Computed values

Calculations on an O atom (bonded to 2 In and 2 Zn; 2.75 Å from the defect) at an O vacancy holding two H (charge 0; as two H on metals; the missing O was bonded to 3 In and 1 Zn; nearest metals In at 2.1 Å, In at 2.3 Å, Zn at 2.3 Å, In at 2.4 Å and Zn at 2.9 Å) in InGaZnO4 with an amorphous structure with r2SCAN meta-GGA (remark: such values missed their lab check; a learned potential made the glass; includes a lasting rearrangement of the glass) yield a ¹⁷O quadrupole coupling constant (C_Q) of -3.93 MHz and an electric-field-gradient (EFG) asymmetry η of 0.87.